DFT results

- gaseous Mg(EtCp)(OH), name: (ethylcyclopentadienyl)(hydroxo)magnesium: ωB97X-D3(BJ) Hirshfeld charge on the Mg atom 0.58 e, Hirshfeld charge on the ethylcyclopentadienyl ligand -0.18 e, Hirshfeld charge on the hydroxo ligand -0.40 e